DFT results

At the r2SCAN meta-GGA level, Fe6CoAl (P4/mmm, No. 123) shows a lowest energy change on exchanging the positions of two dissimilar atoms of -0.17 eV.
At the r2SCAN meta-GGA level, Ag2CdSiSeS3 (Cm) shows a lowest energy change on exchanging the positions of two dissimilar atoms of 0.20 eV.